Computed values

We ran DFT (PBEsol) on carbon-site boron (site 5 of 5) in TaSi4C5 (space group R3m) (20% B doping) and found that its density of states N(E) averaged over approximately EF ± 0.4 eV is 0.282 states/eV per atom.
We ran DFT (PBEsol) on niobium-site molybdenum in Nb2TaCN2 (space group P-6m2) (substitution level 1/8) and found that its density of states N(E) averaged over approximately EF ± 0.4 eV is 0.338 states/eV per atom.
We ran PW91 on a neutral Rh vacancy in D019 MoRh3 (space group P63/mmc) (24-atom cell) and found that its density of states N(E) averaged over approximately EF ± 0.4 eV is 0.849 states/eV per atom.
When germanium-site bismuth (site 5 of 6) in Ge6SiC (space group P3m1) (substitution level 1/24) is calculated with GFN1-xTB (tight binding), the density of states N(E) averaged over approximately EF ± 0.4 eV is 0.177 states/eV per atom.
We ran DFT (r2SCAN) on W3Ta3N4 (space group P4mm) and found that its density of states N(E) averaged over approximately EF ± 0.4 eV is 0.275 states/eV per atom.
We ran revPBE on LaIn2Ga4 (space group Cmm2) (remark: doubtful) and found that its density of states N(E) averaged over approximately EF ± 0.4 eV is 0.231 states/eV per atom.
We ran vdW-DF2 on As substituting for Se (next to 3 W) in TaWSe4 (space group P-6m2) (1 in 16) (remark: doubtful) and found that its density of states N(E) averaged over approximately EF ± 0.4 eV is 0.501 states/eV per atom.
We ran DFT (PBEsol) on NbNiO4 (space group P2/c) and found that its density of states N(E) averaged over approximately EF ± 0.4 eV is 0.339 states/eV per atom, its spin polarization around the Fermi energy is 67.15 % and its largest atomic spin magnetic moment is 0.727 μB.
We ran MS2 on Hf4CN3 (space group Pm-3m) and found that its density of states N(E) averaged over approximately EF ± 0.4 eV is 0.245 states/eV per atom.
When TiInO3 (space group R3c) is calculated with DFT (PBE), the density of states N(E) averaged over approximately EF ± 0.4 eV is 0.380 states/eV per atom.
When a neutral titanium-site vacancy in Ga4Ti2Zr (space group I4/mmm) (supercell of 28 atoms) is calculated with DFT (PBEsol), the density of states N(E) averaged over approximately EF ± 0.4 eV is 0.682 states/eV per atom.
When palladium-site platinum in B2 PdLi (substitution level 1/16) is calculated with RPBE, the density of states N(E) averaged over approximately EF ± 0.4 eV is 0.324 states/eV per atom.